pyrite-type MgSe2
functional: PBEsol
remark: without LO-TO splitting
ω_max(Γ): 267 1/cm

Mg2Cd3AuCu2 [C222]
functional: PBEsol
N(E) within ~0.2 eV of EF: 0.232 states/eV per atom